Ag₃CoZn₄(110) (space group P4/mmm, tetragonal), 4.0 Å thin film
functional: hybrid DFT (HSE06)
calculated band gap: 0.00 eV

Hg₂MgTe₄Zn (space group R3m, rhombohedral), Br_Te center (next to 3 Hg and 1 Zn), 1 of 16 replaced
functional: hybrid DFT (HSE06)
calculated largest energy gap near the Fermi level: 0.622 eV
calculated HOMO-LUMO gap: 0.000 eV